DFT results

monoclinic Ti₅MnIr₆ in No. 10
functional: HSE
remark: not the ground state
computed energy band gap: 0.00 eV

tetragonal LaPtAuAl₂ in No. 129
functional: r²SCAN
computed energy band gap: 0.00 eV

stannite Cu2HgSiTe4 in I-42m
functional: HSE
computed energy band gap: 0.87 eV

ScNbGe, (001) film, ≈7-Å-thick layer with the outermost Sc substituted by La, indices in the ordered crystal's lattice basis
functional: HISS+SOC
computed energy band gap: 0.00 eV

HfZrSbAs in P-3m1, (11-20) surface, 5.8 Å film
functional: HSE
computed energy band gap: 0.00 eV

MgHgS2 in Pna21, (010) surface, 12.2 Å film
functional: TM
computed energy band gap: 1.95 eV

monoclinic Zn₂HfO₄ in No. 12
functional: GGA-PBEsol
computed energy band gap: 2.75 eV

Li4SrBi2 in R-3m
functional: HSE
computed energy band gap: 0.97 eV

In2Sn7 in P-31m
functional: HSE
computed energy band gap: 0.00 eV

W2NiB2 in Immm, (010) surface, 6.8 Å film
functional: GGA-PBEsol
computed energy band gap: 0.00 eV

(100)-oriented monoclinic ZrHgS₂ surface in No. 15, 6.2 Å slab
functional: HSE
computed energy band gap: 1.53 eV

rhombohedral Mg₄CdTe₅ in No. 160
functional: GGA-PBEsol
computed energy band gap: 1.64 eV